First-principles data

Crystal	Space group	System	Method	Remark	Stress along the uniaxial loading direction (positive for tension) [GPa]
Ti4VIn3	I4/mmm, #139	+3% strain along the [100] axis, no transverse cell relaxation	PET-OMAD-S (machine-learned potential)	-	4.665
LaGa6Al	P4/mmm, #123	+3% strain along the [110] axis, no transverse cell relaxation	PBEsol	-	2.244
PbO2	Pnma, #62	+3% strain along the [010] axis, no transverse cell relaxation	r2SCAN	-	5.165
antiperovskite Ti3AlN	-	[001] axis strained uniaxially by +3.6%	r²SCAN-L	-	1.433
VCo	Pm-3m, #221	[111] axis strained uniaxially by +1.5%	r2SCAN	-	4.304
YbNi2Ge2	I4/mmm, #139	[001] axis strained uniaxially by +3%	PBEsol	-	2.757
Ga6TeSe2S3	P3m1, #156	[1-100] axis strained uniaxially by +1%	BEEF-vdW	-	0.750
Y2MnS4	Fd-3m, #227	[001] axis strained uniaxially by +1%	PBEsol	-	0.547
ordered Hg0.8Zn0.2Se0.2Te0.8	R3m, #160	[0001] axis strained uniaxially by -0.5%	GAM	-	-0.229
CuInSn6	R-3, #148	[1-100] axis strained uniaxially by -2.4%	r2SCAN	-	1.374
FeCo3Al2	P4/mmm, #123	[001] axis strained uniaxially by -0.5%	WC	-	-0.915
PtSn4-type IrSn4	-	+2% strain along the [001] axis, no transverse cell relaxation	r2SCAN	-	2.841
Co6PtPd	P4/mmm, #123	+3.6% strain along the [110] axis, no transverse cell relaxation	EAM (force field)	-	9.118
Ir3Co	I4/mmm, #139	[001] axis strained uniaxially by -2%	PBEsol	-	-8.458
KNbS3	Amm2, #38	[001] axis strained uniaxially by -3.6%	PBEsol	-	-1.228
Mn2C	Pnnm, #58	+1.6% strain along the [010] axis, no transverse cell relaxation	SCAN	doubtful	4.236